First-principles data

Formula  Case  Method  Remark  Average net cation charge from Bader analysis in cation layer 1, counted from the termination with the higher vacuum level [e]  Average net cation charge from Bader analysis in cation layer 2, counted from the termination with the higher vacuum level [e]  Average net cation charge from Bader analysis in cation layer 3, counted from the termination with the higher vacuum level [e]  Average net cation charge from Bader analysis in cation layer 4, counted from the termination with the higher vacuum level [e]  Average net cation charge from Bader analysis in cation layer 5, counted from the termination with the higher vacuum level [e]  Average net cation charge from Bader analysis in cation layer 6, counted from the termination with the higher vacuum level [e]
a free-standing (010) film of 6 cation layers cut from antipolar orthorhombic (Pbca) Hf0.5Zr0.5O2  indexed on a 10.0 × 5.2 × 5.1 Å cell, Hf and Zr in alternate planes, at -1.5% biaxial strain, bare  r²SCAN+rVV10  not checked against measurements  2.58  2.66  2.66  2.66  2.66  2.58